| formula | space group | case | measured | functional | calculated bandgap energy [eV] |
|---|---|---|---|---|---|
| Ga-Al compound Ga₅Al₇ | C2/m | (100) face, 13.1 Å film | - | vdW-DF-cx | 0.00 |
| barium titanium hydride BaTiH₄ | R3̄m | (112̄0) face, 6.9 Å film | - | HSE12s | 0.00 |
| La-Sc-Ni-Sn compound LaScNi₂Sn₂ | P3̄m1 | (101̄0) face, 3.8 Å film | - | HSE03 | 0.00 |
| Hf2CBi | P63/mmc | (11-20) surface, 3.4 Å film | - | r2SCAN+SOC | 0.00 |
| Ba₃ZnN₂O (110) surface | P4/mmm | 11.5 Å film | - | HISS | 1.65 |
| BaPt2As2 | I4/mmm | (100) surface, 4.5 Å film | - | HSE06 | 0.00 |
| yttrium manganese germanide YMn₂Ge₂ | I4/mmm | - | - | PBEsol | 0.00 |
| LaNiSiN | P4/nmm | - | - | BEEF-vdW | 0.00 |
| Ir-Ni compound IrNi | R3̄m | - | - | HSE06 | 0.00 |
| tantalum aluminum carbide Ta₃Al₂C | P4₁32 | - | - | HSE06 | 0.00 |
| Rb2NiSb2 | - | (100) film, about 7 Å thick (on the ordered crystal's own axes), with P for the outermost Sb | - | HSE06 | 1.50 |
| VGeSb (100) surface | P4/nmm | 5.4 Å film | - | HSEsol | 0.00 |
| In₄GaP₂As₃ (100) surface | C2 | 4.7 Å film | - | HSE06 | 0.00 |
| Pd-Ni-Cu compound PdNiCu | I4mm | (110) face, 3.7 Å film | - | vdW-DF-cx | 0.00 |
| In-Sn compound InSn | Pmmn | (001) face, 6.7 Å film | bulk InSn (phase not stated): band gap = 0 eV (a metal, no gap) | rev-vdW-DF2 | 0.00 |
| Al3BN2P2 | P3m1 | (11-20) surface, 4.9 Å film | - | HSE12s | 2.17 |
| Sc₂PBi (112̄0) surface | P6₃/mmc | 3.8 Å film | - | HSEsol+SOC | 1.14 |
| lanthanum zinc gallium germanide LaZn₂GaGe | Imm2 | - | - | HSE06 | 0.00 |
| Sc₆SeS₅ (010) surface | C2/m | 16.5 Å film | - | HSE06 | 0.00 |
| AlSiSe | C2/m | - | - | r2SCAN+rVV10 | 1.38 |
| BaPtGa3 | I4mm | - | - | r2SCAN-L | 0.00 |
| barium silver oxide BaAgO₂ | Cmmm | - | - | HSE06 | 0.00 |
| Sr-Ni-Cu compound Sr₂NiCu | - | (10-10) film, about 7 Å thick (on the ordered crystal's own axes), with Ag for the outermost Cu | - | HSE06 | 0.00 |
| GaBAl₃N₅ | Cm | - | - | DD-RSH-CAM | 5.14 |